Computed values

Ti(NMe2)4 adsorbed on bare rutile TiO2(110), coverage 0.87 per nm², reacted: split into TiC6H18N3 (on O and Ti) and C2H6N (on Ti), 1 Ti-N bond opened | HSE06-D3//r²SCAN+rVV10 (remark: not checked against measurements; depends on the slab's thickness; other products may be lower) | reactive adsorption energy from the gas (negative if exothermic) -3.68 eV